Simulation summary

Q: What does SOGGA11 give for MgLa2CoO6 (space group R-3) (uniaxially strained by +1.6% along [0001])?
A: The volume is 11.5 Å³/atom.

Q: What does r²SCAN give for Ba5Ga6 (space group P-6m2) (on the lattice of Ba5Al6)?
A: The calculated band gap is 0.00 eV.

Task: estimate the r2SCAN+D3(BJ) result for Sn3S2Te4 (space group P3m1).
Answer: formation energy per atom -0.21 eV/atom

Q: What does G0W0+BSE give for GaBN2 (space group P-6m2)?
A: The real part of the complex refractive index at 589 nm with excitonic effects is 2.274.

Q: What does rMS-RPBEl give for InAl4BAs6 (space group Cm)?
A: The electron effective mass is 0.15 mₑ.

Task: estimate the BLYP result for NbAgCu4 (space group F-43m).
Answer: formation energy per atom 0.13 eV/atom

Task: estimate the r2SCAN+rVV10 result for Pb3Te4 (space group R-3m).
Answer: formation energy per atom -0.29 eV/atom

Q: What does GGA-PBEsol give for InAu2Bi (space group Pmma)?
A: The density of states N(E) averaged over approximately E_F ± 0.4 eV is 0.387 states/eV per atom and the ΔE vs. Pmmn order is 24.70 meV/atom.

Q: What does MACE-MPA-0 (machine-learned potential) give for TiVCrN3 (space group P3m1)?
A: The formation energy per atom is -1.11 eV/atom.

Q: What does HSE12s give for Co8Pt (space group I4/mmm) (remark: doubtful: it relaxed to a cell whose proportions differ from the given one's by over 8%)?
A: The density of states N(E) averaged over approximately E_F ± 0.2 eV is 0.252 states/eV per atom, the degree of spin polarisation around E_F is -19.18 % and the maximum spin magnetic moment on a single atom is 2.402 Bohr magnetons.

Q: What does PET-OMat-S (machine-learned potential) give for Fe3Pt4Al (space group Pmmm) (remark: without LO-TO splitting)?
A: The highest-frequency Γ mode without LO–TO splitting is 282 1/cm.

Task: estimate the r²SCAN result for In2BiSb (space group P21/m) (+1.5% biaxial strain in the (100) plane, other dimensions held) (remark: doubtful: it relaxed to a cell whose proportions differ from the given one's by over 8%).
Answer: density of states N(E) averaged over approximately E_F ± 0.2 eV 0.313 states/eV per atom, elastic strain energy 3.564 meV/atom and mean in-plane stress σ_∥ (positive = tensile) 1.110 GPa

Q: What does GGA-PBEsol give for AlGaP2Te4Se4 (space group P1)?
A: The electron effective mass is 0.61 mₑ.

Task: estimate the HSE result for NiAuAgSn2 (space group P3m1).
Answer: formation energy per atom -0.01 eV/atom

Q: What does PET-OMAD-S (machine-learned potential) give for BaIn6Sn2 (space group P4/mmm) (remark: doubtful: it relaxed to a cell whose proportions differ from the given one's by over 8%)?
A: The formation energy per atom is -0.19 eV/atom.

Task: estimate the GGA-PBEsol result for Zr4Pt7Ge6 (space group Im-3m).
Answer: density of states N(E) averaged over approximately E_F ± 0.4 eV 0.728 states/eV per atom

Q: What does r²SCAN give for Na2TlAsO4 (space group I-42m)?
A: The hole effective mass (harmonic mean over directions) is 1.254 mₑ.

Task: estimate the r²SCAN result for ordered Cs1.5Rb0.5Se (space group I-42d).
Answer: ΔE vs. P-4m2 order -1.403 meV/atom

Q: What does SevenNet-0 (machine-learned potential) give for LiScRhSb (space group F-43m)?
A: The K_0 is 115 GPa.

Q: What does r²SCAN give for Mn2TiS4 (space group Cm) ((001) biaxial strain, ε = +0.8%)?
A: The calculated band gap is 0.00 eV.

Task: estimate the GGA-PBEsol result for ScTiHf2Pd12 (space group I4/mmm) (uniaxially strained by -1% along [100]).
Answer: density of states N(E) averaged over approximately E_F ± 0.4 eV 0.181 states/eV per atom, elastic strain energy 1.268 meV/atom and tension-positive uniaxial stress -2.749 GPa

Task: estimate the GGA-PBEsol result for BeZn5S5Se (space group P3m1).
Answer: volume 18.9 Å³/atom

Task: estimate the r²SCAN result for FeAsP (space group P2/m).
Answer: electron effective mass 1.26 mₑ

Q: What does WC give for Mg5Lu (space group P4/mmm)?
A: The volume is 23.1 Å³/atom.